Zr2MoRh [P4/mmm], on the lattice of Zr2MoAg
functional: mBEEF
D(E) averaged from about 0.2 eV below to about 0.2 eV above EF: 0.897 states/eV per atom
mean Fermi velocity ⟨vF⟩: 3.165 10⁵ m/s

MoWGe2Si2 [C2/m]
functional: LDA
D(E) averaged from about 0.2 eV below to about 0.2 eV above EF: 0.160 states/eV per atom

cubic ZrPdNiSn [F-43m]
functional: LDA
D(E) averaged from about 0.2 eV below to about 0.2 eV above EF: 0.526 states/eV per atom
mean Fermi velocity ⟨vF⟩: 4.149 10⁵ m/s

La2AgAuIn2Ga4 [C2], +1.6% biaxial strain in the (001) plane
functional: PBEsol
D(E) averaged from about 0.2 eV below to about 0.2 eV above EF: 0.294 states/eV per atom
average in-plane stress (σxx + σyy)/2 (tensile > 0): 2.236 GPa

orthorhombic TiAg [Pmma]
functional: PBEsol
D(E) averaged from about 0.2 eV below to about 0.2 eV above EF: 1.161 states/eV per atom
mean Fermi velocity ⟨vF⟩: 3.016 10⁵ m/s
spin polarization P close to the Fermi level: -5.66 %
maximum spin magnetic moment on a single atom: 0.260 Bohr magnetons

tetragonal CuBiOTe [P4/nmm], uniaxially strained by -1.5% along [100]
functional: v2-sregTM
D(E) averaged from about 0.2 eV below to about 0.2 eV above EF: 0.075 states/eV per atom

cubic HfCu4Al [F-43m]
functional: PBEsol
D(E) averaged from about 0.2 eV below to about 0.2 eV above EF: 0.468 states/eV per atom
Voigt–Reuss–Hill shear modulus: 56.61 GPa
VRH Young's modulus: 151.5 GPa
elastic modulus C11: 201.0 GPa
elastic modulus C12: 133.5 GPa
elastic modulus C44: 80.05 GPa

trigonal Na2SnSTe2 [P3m1]
functional: LDA
remark: doubtful
D(E) averaged from about 0.2 eV below to about 0.2 eV above EF: 0.511 states/eV per atom

orthorhombic Ti4C3Si [Pmm2]
functional: r2SCAN
D(E) averaged from about 0.2 eV below to about 0.2 eV above EF: 0.382 states/eV per atom

orthorhombic ordered Ti0.75Zr0.25Ru [Pmmm]
functional: LDA
D(E) averaged from about 0.2 eV below to about 0.2 eV above EF: 0.287 states/eV per atom

VAu3 [P4/mmm], on the lattice of NbAu3
functional: HISS
D(E) averaged from about 0.2 eV below to about 0.2 eV above EF: 0.497 states/eV per atom
mean Fermi velocity ⟨vF⟩: 5.522 10⁵ m/s

tetragonal Cu2InFeSe4 [I-42m]
functional: LDA
D(E) averaged from about 0.2 eV below to about 0.2 eV above EF: 0.611 states/eV per atom
spin polarization P close to the Fermi level: -24.39 %
maximum spin magnetic moment on a single atom: 3.097 Bohr magnetons